Computed values

formula, system, functional, remark, result
monoclinic gallium oxide, "pair made of an O vacancy defect and Li incorporated on the Ga sublattice (v_{O}–Li_{Ga}), spin-1/2 center with net charge -1 and roughly C1 symmetry, on the oxygen site surrounded by 3 Ga at 1.91 Å on average and the gallium site surrounded by 6 O at 2.00 Å on average", r²SCAN on HSE06 geometries, this charge is never the stable one, spin population summed over all Ga atoms 0.60 electrons; spin population summed over all Li atoms 0.03 electrons; spin population summed over all O atoms 0.36 electrons
rutile tin dioxide, "Co incorporated on the Sn sublattice (Co_{Sn}), charge 0, spin 1/2, about D2h symmetry, nucleus: Sn with 6 O at 2.06 to 2.07 Å, 5.74 Å from the atom with the most spin, mean of 8 alike", DD-PBE0 on HSE06 geometries, -, Voronoi spin population of the atom 0.000 electrons